{"formula": "bcc In", "case": "(111) surface, 6.4 Å thick film", "xc": "DFT (PBE)", "density of states within about 0.2 eV of the Fermi energy [states/eV per atom]": 0.505}
{"formula": "Cu3Al", "sg": "Pmmn", "xc": "DFT (LDA)", "density of states within about 0.2 eV of the Fermi energy [states/eV per atom]": 0.326}
{"formula": "ZrTa₂C₃", "sg": "I4/mmm, #139", "case": "(001) surface, 6.8 Å thick film", "xc": "DFT (LDA)", "density of states within about 0.2 eV of the Fermi energy [states/eV per atom]": 0.254}
{"formula": "Ni3Sn2Sb2", "sg": "C2/m", "case": "(110) surface, 7.7 Å film", "xc": "DFT (PBE)", "density of states within about 0.2 eV of the Fermi energy [states/eV per atom]": 0.601}
{"formula": "omega-phase Ti", "case": "(101̄0) surface, 12.9 Å thick film", "xc": "RPBE", "density of states within about 0.2 eV of the Fermi energy [states/eV per atom]": 1.406}
{"formula": "AgCuSn", "sg": "I4/mmm", "case": "(001) surface, 6.4 Å film", "xc": "DFT (LDA)", "remark": "doubtful: the k-mesh, or the interpolation on it, may be too coarse", "density of states within about 0.2 eV of the Fermi energy [states/eV per atom]": 0.225}
{"formula": "VSe₂", "sg": "P3̄m1, #164", "case": "2D form, 1L", "xc": "vdW-DF", "density of states within about 0.2 eV of the Fermi energy [states/eV per atom]": 0.495, "near-EF spin polarization [%]": -14.34, "maximum spin magnetic moment on a single atom [μ_B]": 0.633}
{"formula": "TiVO₄", "sg": "Cmmm, #65", "case": "(100) surface, 9.8 Å thick film", "xc": "DFT (PBE)", "density of states within about 0.2 eV of the Fermi energy [states/eV per atom]": 0.336, "near-EF spin polarization [%]": 97.95, "maximum spin magnetic moment on a single atom [μ_B]": 0.989}